Calculations on a (001) slab of FeAl (space group Imma) (t_film = 4.1 Å) with HSE06 hybrid DFT (remark: doubtful: the cells may be in different spin or electronic states, so their differences needn't come from the stated change) yield an electron work function of 4.19 eV.

With PBEsol+DMFT, we obtain for a sheet of CoSBr (space group C2/m) (1 layer) a highest long-lived on-site d-electron moment in the paramagnetic (PM) phase of 0.000 μB and a maximum short-time (τ = 0) d-shell moment of 1.311 μB.